First-principles data

compound; space group; case; functional; result; expt.
rhombohedral U3TmTl3O12; R-3m; -; DFT (r2SCAN); "mass per unit volume 9.03 g/cc; decomposition energy ΔEd (compound minus competing phases) 49 meV per atom"; -
orthorhombic AlMn2B4; Immm; -; DFT (r2SCAN); "mass per unit volume 5.09 g/cc; decomposition energy ΔEd (compound minus competing phases) 51 meV per atom; atomisation energy per atom 5.23 eV atom⁻¹; density of states at the Fermi energy 0.21 per eV per atom"; -
trigonal Be3NiCo2; P-3m1; -; DFT (r2SCAN); "mass per unit volume 6.62 g/cc; decomposition energy ΔEd (compound minus competing phases) -2 meV per atom; atomisation energy per atom 4.55 eV atom⁻¹; density of states at the Fermi energy 0.40 per eV per atom"; -
trigonal AuICl2; P3_121; -; r2SCAN+D4; mass per unit volume 4.78 g/cc; -
tetragonal RbIO4; I4_1/a; -; DFT (r2SCAN); "mass per unit volume 4.02 g/cc; atomisation energy per atom 2.98 eV atom⁻¹"; density 3.918 g/cm³ (tetragonal H0_4)
RbK2CoF6; R-3m; no spin; r2SCAN+U; mass per unit volume 3.16 g/cc; -
orthorhombic PdCsBr3; Immm; -; r2SCAN+rVV10; "mass per unit volume 4.41 g/cc; decomposition energy ΔEd (compound minus competing phases) 109 meV per atom; atomisation energy per atom 2.94 eV atom⁻¹"; -
triclinic CuI7; P1; -; r2SCAN+rVV10; "mass per unit volume 5.32 g/cc; atomisation energy per atom 1.82 eV atom⁻¹"; -
cubic AcTe; Fm-3m; -; r2SCAN+rVV10; "mass per unit volume 7.94 g/cc; decomposition energy ΔEd (compound minus competing phases) -109 meV per atom; atomisation energy per atom 4.94 eV atom⁻¹; density of states at the Fermi energy 0.62 per eV per atom"; -
cubic TlZr2Mg; Fm-3m; -; DFT (r2SCAN); "mass per unit volume 7.72 g/cc; decomposition energy ΔEd (compound minus competing phases) 162 meV per atom; atomisation energy per atom 3.79 eV atom⁻¹; density of states at the Fermi energy 0.92 per eV per atom"; -
tetragonal In3CuP2S2; P-4m2; -; DFT (r2SCAN); "mass per unit volume 4.72 g/cc; decomposition energy ΔEd (compound minus competing phases) 14 meV per atom"; -
hexagonal Ir3Mg2Ge; P6_3/mmc; -; DFT (r2SCAN); "mass per unit volume 12.13 g/cc; atomisation energy per atom 5.18 eV atom⁻¹; density of states at the Fermi energy 0.672 per eV per atom"; -
hexagonal Rh3TmB2; P6/mmm; -; DFT (r2SCAN); "mass per unit volume 10.72 g/cc; decomposition energy ΔEd (compound minus competing phases) 3 meV per atom; density of states at the Fermi energy 0.36 per eV per atom"; -
tetragonal Pd4Mg2Si; P4/mmm; -; DFT (r2SCAN); "mass per unit volume 7.66 g/cc; decomposition energy ΔEd (compound minus competing phases) 81 meV per atom; atomisation energy per atom 4.13 eV atom⁻¹; density of states at the Fermi energy 0.22 per eV per atom"; -
monoclinic La2SiICl; C2/m; -; r2SCAN+rVV10; "mass per unit volume 4.92 g/cc; atomisation energy per atom 4.82 eV atom⁻¹; density of states at the Fermi energy 0.417 per eV per atom"; -
tetragonal ReNb3; P4/mmm; -; DFT (r2SCAN); "mass per unit volume 11.33 g/cc; atomisation energy per atom 6.92 eV atom⁻¹; density of states at the Fermi energy 0.578 per eV per atom"; -